DFT results

[HISS] O vacancy with added N near the amorphous SiO2/amorphous InGaZnO4 interface, 3.3 Å into the amorphous InGaZnO4 from interface 1 (remark: one site in one model; the glass itself may hold the carrier; the passivant doesn't stay bonded at the defect; includes a wider rearrangement of the stack; an unsure charge correction; the same calculation in HSE06 missed its lab check): transition level above valence band of amorphous InGaZnO4 (+5/-1) = 2.82 eV
[HSE06] Sn_Ga + F near the interface of amorphous HfO2 on amorphous InGaZnO4, 1.1 Å into the amorphous InGaZnO4 from interface 1 (remark: one site in one model; the glass itself may hold the carrier; the passivant doesn't stay bonded at the defect; includes a wider rearrangement of the stack; involves a charge at which the stack's own anions bond to each other; this method missed its lab check): transition level above valence band of amorphous InGaZnO4 (+2/0) = 1.65 eV
[TASK] an O vacancy with added N near the interface of amorphous Al2O3 on amorphous InGaZnO4, 2.5 Å into the amorphous InGaZnO4 from interface 2 (remark: one site in one model; a metastable level in HSE06; the defect moves or rebonds away from this site; a nearby site is lower; a lower state of another sort isn't counted; includes a wider rearrangement of the stack; an unsure charge correction; the same calculation in HSE06 missed its lab check): transition level above valence band of amorphous InGaZnO4 (+4/+3) = 1.13 eV